Simulation summary

At the PBE level, Na3OBr in Pm-3m shows a calculated band gap of 1.88 eV.

According to GFN1-xTB (tight binding), trigonal C₄PbSi₃ in No. 156 has a hole mass (harmonic mean over directions) of 1.504 m_e, a shear modulus (Hill average) of 108.5 GPa, a Young's modulus (Hill average) of 269.7 GPa, an elastic constant C11 of 336.8 GPa and an elastic constant C12 of 109.1 GPa.